Simulation summary

tetragonal ScPd7Ga2 (space group I4/mmm, #139) by r2SCAN meta-GGA -> lattice constant a 4.046 Å, lattice constant c 19.62 Å, density 9.613 g/cm³, mean distance to the nearest neighbour 2.566 Å, shortest distance between two atoms 2.505 Å
orthorhombic SrCuO2 (space group Cmcm, #63) by BEEF-vdW -> density of states within about 0.2 eV of the Fermi level 0.175 states/eV per atom
tetragonal K2CdSnS4(100) (space group I-4, #82), 10.9 Å film by r2SCAN meta-GGA -> calculated band gap 2.29 eV [experimental value: bulk K2CdSnS4 (monoclinic): band gap = 2.2 eV]
monoclinic Zr8CN2(001) (space group C2/m, #12), 14.6 Å film by DFT (PBEsol) -> work function 3.95 eV